Computed values

first transition state in the aqueous cleavage of the Si-O bond of Si(OH)3-OSn(OH)3 (a cluster model of a silicate of Sn) by F⁻, 3 further explicit waters, etchant at 1 mol/L, associative path; at this point: Si-F forms
functional: B3LYP-D4/C-PCM
Si(central)–O(leaving) bond length: 1.627 Å
magnitude of the unstable-mode frequency: 84 cm⁻¹
length of the forming Si–F bond: 2.003 Å
forming bond–leaving group bond angle: 88 °

fourth transition state in the aqueous cleavage of the Si-O bond of Si(OH)F2-OH by F⁻, 3 further explicit waters, etchant at 1 mol/L, associative path; at this point: Si-O breaks
functional: B3LYP-D4/C-PCM
Si(central)–O(leaving) bond length: 2.467 Å
magnitude of the unstable-mode frequency: 94 cm⁻¹

the transition state in the aqueous cleavage of the Si-O bond of Si(CH3)3-OSiH3 (a cluster model of a low-k organosilicate) by water (helped by NH4⁺), 3 further explicit waters, etchant at 1 mol/L, direct path with no adduct; at this point: Si-O forms, Si-O breaks and H transfer
functional: B3LYP-D4/C-PCM
Si(central)–O(leaving) bond length: 2.265 Å
magnitude of the unstable-mode frequency: 93 cm⁻¹
length of the forming Si–O bond: 1.880 Å
forming bond–leaving group bond angle: 176 °

first transition state in the aqueous cleavage of the Si-O bond of Si(OH)3-OAl(OH)3⁻ (a cluster model of a silicate of Al) by water (helped by H3PO4), 3 further explicit waters, etchant at 1 mol/L, associative path; at this point: Si-O forms
functional: B3LYP-D4/C-PCM
Si(central)–O(leaving) bond length: 1.772 Å
magnitude of the unstable-mode frequency: 147 cm⁻¹
length of the forming Si–O bond: 2.282 Å
forming bond–leaving group bond angle: 177 °

fifth transition state in the aqueous cleavage of the Si-O bond of Si(OH)3-OAl(OH)3⁻ (a cluster model of a silicate of Al) by HF with H3O⁺, 3 further explicit waters, etchant at 1 mol/L, its parts already together, associative path; at this point: Si-O breaks
functional: B3LYP-D4/C-PCM
Si(central)–O(leaving) bond length: 2.257 Å
magnitude of the unstable-mode frequency: 142 cm⁻¹

intermediate in the aqueous cleavage of the Si-O bond of Si(CH3)(OH)2-OSiH3 (a cluster model of a low-k organosilicate) by NH2O⁻, 3 further explicit waters, etchant at 1 mol/L, associative path; at this point: adduct
functional: B3LYP-D4/C-PCM
Si(central)–O(leaving) bond length: 1.772 Å

the intermediate in the aqueous cleavage of the Si-O bond of Si(OH)3-OSiH3 (a cluster model of SiO2) by water, 1 further explicit water, in pure water, associative path; at this point: adduct
functional: B3LYP-D4/C-PCM
Si(central)–O(leaving) bond length: 1.728 Å

homogeneous gas-phase protolytic reaction between SiCl4 and H2O producing SiCl3OH and HCl
functional: ωB97X-D3(BJ)
length of the newly formed Si–O bond in the first product: 1.62 Å
Mayer bond order of the first product's new silicon–oxygen bond: 1.32
q_Hirshfeld(Si) in product 1: 0.40 e
d(H–Cl) of the new bond in the second product: 1.28 Å
H-Cl Mayer BO (bond formed, product 2): 0.99

fourth intermediate in the aqueous cleavage of the Si-O bond of SiF3-OSi(NH2)3 (a cluster model of silicon oxynitride) by water (helped by H3PO4), 3 further explicit waters, etchant at 1 mol/L, associative path; at this point: adduct
functional: B3LYP-D4/C-PCM
Si(central)–O(leaving) bond length: 1.817 Å

gas-phase reaction Si(CH3)3(OCH3) + SiH(OSiH3)3 → Si(CH3)3(Si(OSiH3)3) + CH3OH, second reactant: a molecular model of a hydride; surface modeled: silica
functional: ωB97X-D3(BJ)
R_Si–O (reacting bond in reactant 1): 1.66 Å
Si–O Mayer bond order in the first reactant (reacting bond): 1.12
Si partial charge in the first reactant (Hirshfeld scheme): 0.43 e
second reactant's reacting H–Si bond length: 1.47 Å
MBO(H–Si) for the reacting bond in the second reactant: 0.97

first intermediate in the aqueous cleavage of the Si-O bond of Si(OH)2F-OSiH3 (a cluster model of SiO2) by water (helped by H2PO4⁻), 3 further explicit waters, etchant at 1 mol/L, associative path; at this point: adduct
functional: B3LYP-D4/C-PCM
Si(central)–O(leaving) bond length: 1.653 Å

second transition state in the aqueous cleavage of the Si-O bond of Si(OH)F2-OSiH3 (a cluster model of SiO2) by water (helped by F⁻), 3 further explicit waters, etchant at 1 mol/L, associative path; at this point: Si-O breaks and H transfer
functional: B3LYP-D4/C-PCM
Si(central)–O(leaving) bond length: 2.208 Å
magnitude of the unstable-mode frequency: 147 cm⁻¹

second intermediate in the aqueous cleavage of the Si-O bond of Si(OH)3-OZr(OH)3 (a cluster model of a silicate of Zr) by acid hydrolysis with H3O⁺, 3 further explicit waters, etchant at 1 mol/L, associative path; at this point: adduct
functional: B3LYP-D4/C-PCM
Si(central)–O(leaving) bond length: 1.850 Å

first TS of the aqueous Si(OH)2F-OSiH3 + NH3 reaction (Si-O bond breaking, cluster model of SiO2), 3 further explicit waters, etchant at 1 mol/L, associative path; at this point: Si-N forms
functional: B3LYP-D4/C-PCM
Si(central)–O(leaving) bond length: 1.623 Å
magnitude of the unstable-mode frequency: 68 cm⁻¹
length of the forming Si–N bond: 2.694 Å
forming bond–leaving group bond angle: 80 °

transition state of the gas-phase silylation Rh(C2H4)2(acac) + Si2H6 → Rh(C2H4)2(SiH3) + SiH3OC(CH3)(CHC(CH3)(O)), singlet path, step 1 of 2; acac: acetylacetonate
functional: ωB97X-D3(BJ)
r_Si–O (bond formed during the reaction): 2.87 Å
MBO of the Si–O bond that forms in the reaction: 0.00

the first transition state in the aqueous cleavage of the Si-O bond of Si(OH)2F-OSiH3 (a cluster model of SiO2) by acid hydrolysis with H3O⁺, 4 further explicit waters, etchant at 1 mol/L, associative path; at this point: Si-O forms
functional: B3LYP-D4/C-PCM
Si(central)–O(leaving) bond length: 1.617 Å
magnitude of the unstable-mode frequency: 144 cm⁻¹
length of the forming Si–O bond: 2.338 Å
forming bond–leaving group bond angle: 81 °

first transition state in the aqueous cleavage of the Si-O bond of Si(CH3)(OH)2-OSi(OH)3 (a cluster model of a low-k organosilicate) by OH⁻, 3 further explicit waters, etchant at 1 mol/L, associative path; at this point: Si-O forms and H transfer
functional: B3LYP-D4/C-PCM
Si(central)–O(leaving) bond length: 1.673 Å
magnitude of the unstable-mode frequency: 748 cm⁻¹
length of the forming Si–O bond: 2.005 Å
forming bond–leaving group bond angle: 89 °

first intermediate (IM1) of the aqueous Si(OSiH3)(OH)2-OSiH3 + H3PO4 reaction (Si–O cleavage, SiO2 cluster model), 3 further explicit waters, etchant at 1 mol/L, associative path; at this point: adduct
functional: B3LYP-D4/C-PCM
Si(central)–O(leaving) bond length: 1.662 Å

intermediate in the aqueous cleavage of the Si-O bond of Si(OH)2F-OSiH3 (a cluster model of SiO2) by HO2⁻ (keeping its O-O bond), 3 further explicit waters, etchant at 1 mol/L, associative path; at this point: adduct
functional: B3LYP-D4/C-PCM
Si(central)–O(leaving) bond length: 1.669 Å

second intermediate species formed as HF splits the silicon–oxygen bond of Si(OSiH3)(OH)2-OSiH3 (a cluster mimicking SiO2) in aqueous solution, 3 further explicit waters, etchant at 1 mol/L, associative path; at this point: adduct
functional: B3LYP-D4/C-PCM
Si(central)–O(leaving) bond length: 1.878 Å
interatomic distance between Si and F in the new bond: 1.703 Å
angle θ between the newly formed bond and the bond to the leaving group (LG): 179 °

first transition state in the aqueous cleavage of the Si-O bond of Si(OH)-O at a bridgehead of the cage Si(OSiH2O)3SiH (a cluster model of SiO2) by HF with H3O⁺, 3 further explicit waters, etchant at 1 mol/L, its parts already together, associative path; at this point: Si-F forms and H transfer
functional: B3LYP-D4/C-PCM
Si(central)–O(leaving) bond length: 1.634 Å
magnitude of the unstable-mode frequency: 219 cm⁻¹
length of the forming Si–F bond: 2.123 Å
forming bond–leaving group bond angle: 84 °

TS for the gas-phase reaction of CH3CH2OH with cyclo[CH2SiH2CH2SiH2] to give CH3CH2OSiH2CH2SiH2CH3, singlet path; second reactant: a molecular model of a carbosilane ring of two Si; surface modeled: a low-k organosilicate
functional: ωB97X-D3(BJ)
length of the forming Si–O bond: 1.87 Å
Mayer bond order of the forming Si-O bond: 0.61

SiH2(SiH3)–OH molecule in water, reactant state, dash marks the bond to be attacked
functional: B3LYP-D4/C-PCM
Si(central)–O(leaving) bond length: 1.669 Å

reactant complex of the gas-phase reaction Si(OCH3)3(CH2CH2CH3) + Si(OH)3(Si(OH)3) → Si(OCH3)2(Si(OH)3)(CH2CH2CH3) + Si(OH)3(OCH3), singlet; second reactant: a molecular model of an oxygen vacancy, which is an Si-Si bond; surface modeled: silica
functional: ωB97X-D3(BJ)
silicon–oxygen distance for the bond that the reaction cleaves: 1.65 Å
MBO of the Si–O bond that breaks in the reaction: 1.11
Si···Si separation for the bond broken by the reaction: 2.33 Å
MBO(Si–Si), bond broken by the reaction: 0.88
internuclear distance R(Si–Si) of the bond created by the reaction: 4.19 Å
Si–Si Mayer bond order (bond formed in the reaction): 0.00